Computed values

According to HSE, interstitial O in amorphous InGaZnO4 (at a site where it rests at charge 0 as a peroxide ion, with O bonded to Ga at 1.95 Å, Ga at 2.16 Å, and O bonded to Zn at 1.99 Å, Ga at 2.03 Å) (remark: a learned potential made the glass; not checked against measurements, and a related check on crystals missed; a single hole may be bound too weakly; one site in one model; includes a lasting rearrangement of the glass) has an E_CBM - E(2-/-) of 1.42 eV and an E(2-/-) - E_VBM of 1.23 eV. At the HSE level, interstitial hydrogen in amorphous indium hafnium zinc oxide (In:Hf:Zn = 3:1:2) (145-atom cell, configuration 3) (remark: a learned potential made the glass; not checked against measurements; the RPA puts such levels lower in energy) shows a depth of the (+1/-1) level below the conduction band edge with each charge state at its most stable site and only the hydride counted at -1 of -0.68 eV and an EC − ε(+1/-1) with each charge state at its lowest-energy site of -0.35 eV. At the HSE level, Cl on O's site in amorphous Ga2O3 (at an O site originally bonded to Ga at 1.81 Å, Ga at 1.89 Å, Ga at 1.90 Å) (remark: a learned potential made the glass; not checked against measurements; one site in one model; one of its charges may have a lower form; the ion has left its site, so it's more like an interstitial near a neutral vacancy; includes a lasting rearrangement of the glass) shows an E_CBM - E(-/+) of 0.21 eV. At the HSE level, one N atom replacing one O atom in amorphous In-Ga-Zn oxide (In:Ga:Zn atomic ratio 2:3:1) (original O-site coordination: 1 Ga + 3 In at 1.98, 2.14, 2.20 and 2.28 Å, respectively) (remark: a learned potential made the glass; not checked against measurements, and a related check on crystals missed; the RPA puts such levels lower in energy; one site in one model) shows an E_CBM - E(-/+) of 0.51 eV.